First-principles data

isolated Ag adatom at a close-packed step edge of Mo(110); r2SCAN+rVV10 (remark: the slab's magnetism may be an artefact); minimum Mo distance at the step's foot 2.72 Å; Bader atomic charge at the step foot -0.31 e; absolute Hirshfeld spin moment at the foot of the step 0.00 Bohr magnetons